First-principles data

r²SCAN run on wurtzite gallium nitride (#186), Sn(Ga)-H(i) pair, charge 0, atom: N with 4 Ga at 1.92 to 1.97 Å, 2.3 Å from the defect finished: ground-state Bader charge of N = -1.61 e, N Bader charge variation ΔQ with respect to the perfect lattice = 0.00 e
r²SCAN run on beta-silicon nitride, P(Si)-v(Si) pair, charge -3, atom: N with 2 Si at 1.61 to 1.62 Å, 1.9 Å from the defect finished: ground-state Bader charge of N = -2.22 e, N Bader charge variation ΔQ with respect to the perfect lattice = 0.09 e
r2SCAN on r2SCAN+rVV10 geometries run on OH-terminated amorphous SiO2 (4.1 OH nm⁻²), N atom (in C2H6NSi; bonded to 2 C and Si; accepting an H bond from O) of the adsorbed product of the step O-SiH(NMe2)2* → O-SiH(NMeCH2)* + HNMe2 (earlier: SiH(NMe2)3 binds at O-H and loses NMe2 as HNMe2), at a coverage of 0.69/nm² (remark: one small patch, and a learned potential made the glass; the surface is metastable, as it has a lower form; the product may have lower forms) finished: ground-state Bader charge of N = -1.41 e, Bader atomic charge q(N) in the core-hole final state, hole charge counted = -1.24 e, Bader electron gain ΔN of the adsorbate in response to core ionization (overestimates the transferred charge) = 0.15